First-principles data

TM predicts that Mo4V19ZrSi8 [I-4m2] has a DOS near E_F (about ±0.4 eV) of 1.058 states/eV per atom.
HSE06 gives the (100) surface of SnSr2S3 [C2/c] (12.6 Å thick layer) a theoretical direct band gap of 1.954 eV.